Computed values

SiC (F-43m), Al on Si's site at the C core of the 30° Shockley partial, Burgers vector 1/6⟨112⟩, line along ⟨110⟩, glide plane (111), core structure: glide set, with its core atoms paired along the line, one defect per 12.3 Å of line; dielectric-dependent r²SCAN hybrid on r²SCAN geometries (remark: the same calculation in r2SCAN missed its lab check in Si); dislocation binding energy of the defect with charge -1, positive if attractive 0.43 eV